monoclinic hafnium oxide, Nb–N defect pair (Nb_Hf–N_O), charge -1, spin 1/2, on the O site with 4 Hf at a mean 2.20 Å, about C1 symmetry, nucleus: O with 2 Hf at 2.01 to 2.14 Å and 1 Nb at 2.05 Å, 2.05 Å from the atom with the most spin by r²SCAN on HSE06 geometries (remark: in a test radical the isotropic part was over 25% off the all-electron value) -> Fermi contact hyperfine coupling a_iso of ¹⁷O -1.07 MHz, anisotropic part b of the ¹⁷O hyperfine interaction (A∥ = a_iso + 2b) -3.88 MHz
sapphire (alumina), Ga–C defect pair (Ga_Al–C_Al), charge 0, spin 1/2, about C1 symmetry, nucleus: O with 1 C at 1.39 Å and 3 Al at 1.97 to 2.18 Å, 1.39 Å from the atom with the most spin by PBEsol on HSE06 geometries (remark: this charge is never the stable one) -> Fermi contact hyperfine coupling a_iso of ¹⁷O -10.5 MHz, anisotropic part b of the ¹⁷O hyperfine interaction (A∥ = a_iso + 2b) -13.4 MHz, CQ(¹⁷O) -8.54 MHz, atomic spin population (Voronoi partitioning) 0.074 electrons